Y2Ni2Ga(100) in Immm (4.1 Å film) was studied in PBEsol+DMFT, where its maximum long-time d-shell magnetic moment in the paramagnetic phase equals 0.073 μ_B, its maximum equal-time d-shell moment equals 1.001 μ_B and its quasi-particle mass in units of the bare band mass equals 1.097.
A neutral As vacancy (next to 1 As, 2 Co and 1 Fe) in FeCoAs4 in P2/m (24-atom cell) was studied in PBEsol+DMFT, where its maximum long-time d-shell magnetic moment in the paramagnetic phase equals 0.784 μ_B and its maximum equal-time d-shell moment equals 1.744 μ_B.
Rh3Ni(111) in Pm-3m (8.6 Å film) was studied in PBEsol+DMFT, where its maximum long-time d-shell magnetic moment in the paramagnetic phase equals 0.495 μ_B, its maximum equal-time d-shell moment equals 1.312 μ_B and its quasi-particle mass in units of the bare band mass equals 1.639.
Within PBEsol+DMFT, a neutral O vacancy (4-fold site) in LiNi2IO6 in R3 (40-atom cell) is found to have a maximum long-time d-shell magnetic moment in the paramagnetic phase of 1.832 μ_B and a maximum equal-time d-shell moment of 1.896 μ_B.
Within PBEsol+DMFT, a (10-10) film of Mn3Sn (about 9 Å thick, with Pb for the outermost Sn) is found to have a maximum long-time d-shell magnetic moment in the paramagnetic phase of 2.672 μ_B and a maximum equal-time d-shell moment of 3.097 μ_B.
Within PBEsol+DMFT, a Hf-on-Ta substitution in TaWCr2 in P4/mmm (25% Hf) is found to have a maximum long-time d-shell magnetic moment in the paramagnetic phase of 0.168 μ_B and a maximum equal-time d-shell moment of 1.873 μ_B.
Within PBEsol+DMFT, La2Mn4RhB4 in Fmmm is found to have a maximum long-time d-shell magnetic moment in the paramagnetic phase of 2.171 μ_B and a maximum equal-time d-shell moment of 2.720 μ_B.
A neutral F vacancy (site 1 of 3) in InCrGaF6 in C2 (27-atom cell) was studied in PBEsol+DMFT, where its maximum long-time d-shell magnetic moment in the paramagnetic phase equals 3.942 μ_B and its maximum equal-time d-shell moment equals 3.967 μ_B.
Within PBEsol+DMFT, ZrNi2Si2 in Fmmm is found to have a maximum long-time d-shell magnetic moment in the paramagnetic phase of 0.050 μ_B, a maximum equal-time d-shell moment of 0.966 μ_B and a quasi-particle mass in units of the bare band mass of 1.142.
Within PBEsol+DMFT, a Si-on-Cu substitution in B2 PdCu (25% Si) is found to have a maximum long-time d-shell magnetic moment in the paramagnetic phase of 0.000 μ_B and a maximum equal-time d-shell moment of 0.641 μ_B.
A neutral Al-on-Fe antisite in Bi2FeAlO6 in R-3 (40-atom cell) was studied in PBEsol+DMFT (remark: not the ground state), where its maximum long-time d-shell magnetic moment in the paramagnetic phase equals 4.722 μ_B and its maximum equal-time d-shell moment equals 4.747 μ_B.
Hf2FeCu in Fm-3m was studied in PBEsol+DMFT, where its maximum long-time d-shell magnetic moment in the paramagnetic phase equals 0.433 μ_B and its maximum equal-time d-shell moment equals 1.756 μ_B.
Within PBEsol+DMFT, NbO in Pm-3m is found to have a maximum long-time d-shell magnetic moment in the paramagnetic phase of 0.104 μ_B and a maximum equal-time d-shell moment of 1.579 μ_B.
Within PBEsol+DMFT, a neutral Se-on-Mo antisite in MoCu3Se4 in P-43m (32-atom cell) is found to have a maximum long-time d-shell magnetic moment in the paramagnetic phase of 0.514 μ_B and a maximum equal-time d-shell moment of 1.809 μ_B.
A neutral Co vacancy (site 1 of 2) in MgCo2BiO6 in R3 (40-atom cell) was studied in PBEsol+DMFT, where its maximum long-time d-shell magnetic moment in the paramagnetic phase equals 0.389 μ_B and its maximum equal-time d-shell moment equals 1.285 μ_B.
RhAsS in Pmn21 was studied in PBEsol+DMFT, where its maximum long-time d-shell magnetic moment in the paramagnetic phase equals 0.017 μ_B and its maximum equal-time d-shell moment equals 1.178 μ_B.